Calculated properties

With rev-vdW-DF2, we obtain for MeCp adsorbed on Rh(111) a shortest bond from adsorbate C to surface Rh of 2.11 Å and a longest C-C bond length within the adsorbate of 1.50 Å.